Calculated properties

1. Ba-doped antipolar orthorhombic Pbca HfO2 with 6.25% Ba on the cation sites and 3.12% charge-compensating O vacancies on the O sites, no applied stress, one SQS realization with cell contents Hf30Ba2O62: r2SCAN+rVV10 Bader charge of Ba (average) 1.53 e, Bader charge of Hf (average) 2.72 e, Bader charge of O (average) -1.36 e
2. tetragonal (P42/nmc) ZrO2 with Ba on 6.25% of the cation sites and compensating vacancies on 3.12% of the O sites, clamped to the polar phase's (111) plane at +2% biaxial strain, in its own lowest orientation, one quasi-random Zr30Ba2O62 cell: r2SCAN+rVV10 (remark: the tetragonal cell is distorted, and is tetragonal only on average) Bader charge of Ba (average) 1.55 e, Bader charge of Zr (average) 2.69 e, Bader charge of O (average) -1.35 e
3. P21/c monoclinic phase of HfO2 with Ba dopants at 3.12% of cation sites and charge-neutralizing O vacancies at 1.56% of sites, epitaxial constraint: polar phase (111), biaxial strain -2%, orientation of lowest energy for this phase, 1 SQS, Hf31BaO63: r2SCAN+rVV10 (remark: the monoclinic phase is strongly distorted) Bader charge of Ba (average) 1.54 e, Bader charge of Hf (average) 2.72 e, Bader charge of O (average) -1.36 e
4. Ba-doped tetragonal (P42/nmc) ZrO2 with Ba on 3.12% of cation sites and compensating vacancies on 1.56% of O sites, epitaxial constraint: polar phase (001), biaxial strain +1%, orientation of lowest energy for this phase, 1 SQS, Zr31BaO63: r2SCAN+rVV10 (remark: the tetragonal cell is distorted, and is tetragonal only on average) Bader charge of Ba (average) 1.54 e, Bader charge of Zr (average) 2.69 e, Bader charge of O (average) -1.35 e
5. Ba-doped tetragonal (P42/nmc) Hf0.5Zr0.5O2 with Ba on 6.25% of cation sites and compensating vacancies on 3.12% of O sites, epitaxial constraint: polar phase (001), biaxial strain +2%, orientation of lowest energy for this phase, 1 SQS, Hf15Zr15Ba2O62: r2SCAN+rVV10 (remark: the tetragonal cell is distorted, and is tetragonal only on average) Bader charge of Ba (average) 1.55 e, Bader charge of Hf (average) 2.72 e, Bader charge of Zr (average) 2.68 e, Bader charge of O (average) -1.36 e
6. Ba-substituted polar orthorhombic Hf0.5Zr0.5O2 with Ba on 3.12% of cation sites and 1.56% of the O sites vacant to compensate it, (001) film, -1% epitaxial strain, one Zr16Hf15BaO63 SQS supercell: r2SCAN+rVV10 Bader charge of Ba (average) 1.53 e, Bader charge of Hf (average) 2.72 e, Bader charge of Zr (average) 2.68 e, Bader charge of O (average) -1.35 e
7. antipolar orthorhombic (Pbca) HfO2 with Ba on 3.12% of the cation sites and compensating vacancies on 1.56% of the O sites, stress-free, one quasi-random Hf31BaO63 cell: r2SCAN+rVV10 Bader charge of Ba (average) 1.53 e, Bader charge of Hf (average) 2.73 e, Bader charge of O (average) -1.36 e
8. Ba-substituted polar orthorhombic Hf0.5Zr0.5O2 with Ba on 6.25% of cation sites and 3.12% of the O sites vacant to compensate it, no applied stress, one SQS realization with cell contents Hf15Zr15Ba2O62: r2SCAN+rVV10 Bader charge of Ba (average) 1.53 e, Bader charge of Hf (average) 2.72 e, Bader charge of Zr (average) 2.67 e, Bader charge of O (average) -1.35 e
9. Ba-doped tetragonal (P42/nmc) Hf0.5Zr0.5O2 with Ba on 9.38% of cation sites and compensating vacancies on 4.69% of O sites, no applied stress, one SQS realization with cell contents Zr15Hf14Ba3O61: r2SCAN+rVV10 (remark: the tetragonal cell is distorted, and is tetragonal only on average) Bader charge of Ba (average) 1.54 e, Bader charge of Hf (average) 2.72 e, Bader charge of Zr (average) 2.69 e, Bader charge of O (average) -1.36 e
10. tetragonal HfO2:Ba,Mo (P42/nmc, 6.25% Ba and 6.25% Mo relative to all cations), no applied stress, one SQS realization with cell contents Hf28Ba2Mo2O64: r2SCAN+rVV10 (remark: the tetragonal cell is distorted, and is tetragonal only on average) Bader charge of Ba (average) 1.55 e, Bader charge of Hf (average) 2.73 e, Bader charge of Mo (average) 2.81 e, Bader charge of O (average) -1.33 e
11. P21/c monoclinic phase of Hf0.25Zr0.75O2 with Ba dopants at 6.25% of cation sites and charge-neutralizing O vacancies at 3.12% of sites, no applied stress, one SQS realization with cell contents Zr23Hf7Ba2O62: r2SCAN+rVV10 Bader charge of Ba (average) 1.54 e, Bader charge of Zr (average) 2.67 e, Bader charge of Hf (average) 2.72 e, Bader charge of O (average) -1.35 e